Simulation summary

LAK on r²SCAN geometries run on non-crystalline In-Zn oxide of metal composition In:Zn = 1:2, O atom (of a hydroxyl; neighbours Zn at 2.07 Å (which has 5 O), In at 2.25 Å (5 O), In at 2.26 Å (4 O); H at 0.993 Å; 0.99 Å from the defect) at interstitial H (charge -1; as a hydroxyl; nearest metals Zn at 2.4 Å, Zn at 2.4 Å, Zn at 2.4 Å, Zn at 2.4 Å and In at 2.5 Å) (remark: such values missed their lab check; a learned potential made the glass; it may ionize in a larger cell; metals trap two of the electrons, and in HSE06 such forms are almost never as stable as charge +1) finished: ¹⁷O quadrupole coupling C_Q (eQV_zz/h) = -5.00 MHz, quadrupolar asymmetry parameter ηQ = 0.15
HSE06 on r²SCAN geometries run on amorphous In-Zn oxide (In:Zn = 1:3), O atom (of a hydroxyl; neighbours Zn at 2.12 Å (which has 4 O), In at 2.21 Å (6 O), In at 2.27 Å (4 O); H at 0.969 Å; 0.97 Å from the defect) at an O vacancy holding two H (charge +2; as one H on metal and a hydroxyl; the missing O was bonded to 1 In and 3 Zn; nearest metals In at 1.9 Å, Zn at 2.2 Å, Zn at 2.2 Å, Zn at 2.3 Å and In at 3.3 Å) (remark: such values missed their lab check; a learned potential made the glass) finished: ¹⁷O quadrupole coupling C_Q (eQV_zz/h) = -6.29 MHz, quadrupolar asymmetry parameter ηQ = 0.11
LAK on r²SCAN geometries run on non-crystalline In-Ga oxide of metal composition In:Ga = 1:5, O atom (bonded to 3 Ga; 3.73 Å from the defect) at an O vacancy (charge +2; the missing O was bonded to 4 Ga; nearest metals Ga at 2.2 Å, Ga at 2.3 Å, Ga at 3.1 Å, Ga at 3.1 Å and Ga at 3.1 Å) (remark: such values missed their lab check; a learned potential made the glass; includes a lasting rearrangement of the glass) finished: ¹⁷O quadrupole coupling C_Q (eQV_zz/h) = 4.39 MHz
LAK on r²SCAN geometries run on amorphous 1:4:1 indium-gallium-zinc oxide, O atom (bonded to 2 In and 1 Ga; 2.52 Å from the defect) at an O vacancy (charge +2; the missing O was bonded to 1 In and 2 Ga; nearest metals In at 1.8 Å, Ga at 2.2 Å, Ga at 2.5 Å, In at 3.2 Å and Ga at 3.5 Å) (remark: such values missed their lab check; a learned potential made the glass; includes a lasting rearrangement of the glass) finished: ¹⁷O quadrupole coupling C_Q (eQV_zz/h) = 6.36 MHz
r²SCAN with semicore states run on amorphous In-Zn oxide (In:Zn = 1:1), O atom (bonded to 2 In and 2 Zn at 1.96 to 2.26 Å), defect-free, quenched sample 6 (remark: such values missed their lab check; a learned potential made the glass) finished: ¹⁷O quadrupole coupling C_Q (eQV_zz/h) = -1.43 MHz
HSE06 on r²SCAN geometries run on non-crystalline In-Zn oxide of metal composition In:Zn = 5:1, O atom (bonded to 3 In and 1 Zn; 3.92 Å from the defect) at an O vacancy (charge +2; the missing O was bonded to 3 In; nearest metals In at 2.3 Å, In at 2.5 Å, In at 3.2 Å, In at 3.6 Å and In at 3.7 Å) (remark: such values missed their lab check; a learned potential made the glass; includes a lasting rearrangement of the glass) finished: ¹⁷O quadrupole coupling C_Q (eQV_zz/h) = 3.17 MHz
HSE06 on r²SCAN geometries run on non-crystalline In-Zn oxide of metal composition In:Zn = 2:1, O atom (bonded to 1 In and 3 Zn; 3.13 Å from the defect) at an O vacancy (charge 0; the missing O was bonded to 1 In and 3 Zn; nearest metals Zn at 1.9 Å, In at 2.2 Å, Zn at 2.3 Å, Zn at 2.3 Å and In at 3.3 Å) (remark: such values missed their lab check; a learned potential made the glass; includes a lasting rearrangement of the glass) finished: ¹⁷O quadrupole coupling C_Q (eQV_zz/h) = 2.70 MHz
HSE06 on r²SCAN geometries run on non-crystalline Ga-Zn oxide of metal composition Ga:Zn = 1:2, O atom (bonded to 1 Ga and 2 Zn; to 1 Ga and 3 Zn without the defect; 2.14 Å from the defect) at an O vacancy (charge +2; the missing O was bonded to 3 Zn; nearest metals Zn at 1.8 Å, Zn at 1.9 Å, Ga at 3.0 Å, Ga at 3.1 Å and Ga at 3.2 Å) (remark: such values missed their lab check; a learned potential made the glass; includes a lasting rearrangement of the glass) finished: ¹⁷O quadrupole coupling C_Q (eQV_zz/h) = 4.94 MHz